Calculations on Ti_Y (site 2 of 2) in Gd3YO6 (R-3) (1/4 substitution) with PET-OMat-S (machine-learned potential) yield a substitution energy of 1.7 eV. With DFT-r2SCAN, we obtain for Bi substituting for Mo in Mo3Ir (Pm-3n) (1 in 24) a substitution energy of 2.6 eV. With PET-OMAD-S (machine-learned potential), we obtain for B substituting for Zn in Zn3Ga2Se6 (R3) (1 in 9) a substitution energy of 2.1 eV. Calculations on P_S (8-fold site) in Rb6HgS4 (P6_3mc) (1/16 substitution) with PET-OMat-S (machine-learned potential) yield a substitution energy of 2.6 eV. Calculations on F_O (next to 2 Bi and 1 In) in InBiO4 (P2/c) (1/16 substitution) with DFT-r2SCAN yield a substitution energy of -1.7 eV. With DFT-PBEsol, we obtain for O substituting for Si in C40 CrSi2 (P6222) (1 in 18) a substitution energy of 1.6 eV. With DFT-r2SCAN, we obtain for Ta_Te in TeO3 (P6_322) (1/12 substitution) (remark: doubtful) a substitution energy of -6.0 eV. Calculations on Ba substituting for Sr in SrPt3P (C2/m) (1 in 6) with MS-B86bl (remark: doubtful: it includes the strain energy of another functional's geometry) yield a substitution energy of 0.3 eV. With vdW-DF2, we obtain for Re_Zn in ZnGeO3 ilmenite (1/8 substitution) (remark: doubtful: it includes the strain energy of another functional's geometry) a substitution energy of 4.3 eV. Calculations on Ti_Nb (site 2 of 5) in Nb5CrCN5 (Pm) (1/10 substitution) with DFT-PBEsol (remark: not the ground state) yield a substitution energy of -1.3 eV. With PET-OMat-S (machine-learned potential), we obtain for Sn_Ni in L12 MnNi3 (1/24 substitution) a substitution energy of 0.0 eV. Calculations on O_P in In3NP2 (I-4m2) (1/10 substitution) with DFT-HSE06 yield a substitution energy of -1.2 eV. With DFT (LDA), we obtain for Co_Cr in SrCrNiP2 (I-4m2) (1/5 substitution) (remark: doubtful: it includes the strain energy of another functional's geometry) a substitution energy of -0.5 eV. With DFT-r2SCAN, we obtain for Sb_Bi in LaCu2BiO2Se2 (P4mm) (1/4 substitution) a substitution energy of 0.3 eV. Calculations on Sb substituting for Te in Sc2GeTe (R-3m) (1 in 7) with DFT-HSE06 yield a substitution energy of 1.2 eV. With DFT-r2SCAN, we obtain for Sn_Si (next to 4 Ge, 1 Mo, 1 Si and 4 W) in ordered W0.5Mo0.5Ge0.5Si1.5 (P4mm) (1/12 substitution) a substitution energy of 1.9 eV.